Simulation summary

We ran HISS+SOC on monoclinic Cd2 O5 U1 (C2/c, no. 15) (biaxially strained by +3% in the (001) plane, cell otherwise fixed) and found that its calculated Eg is 4.50 eV.
We ran hybrid DFT (HSE06) on Ag7Au (C2/m) and found that its calculated Eg is 0.00 eV.
We ran DSH on Au2I4BrCl (Pm) (on the lattice of Cu2I4BrCl) and found that its calculated Eg is 1.84 eV.
We ran DFT (r2SCAN) on orthorhombic Cu2 Se2 Te1 Ti1 (Imm2, no. 44) (under biaxial strain of -3% in the (001) plane) and found that its calculated Eg is 0.30 eV.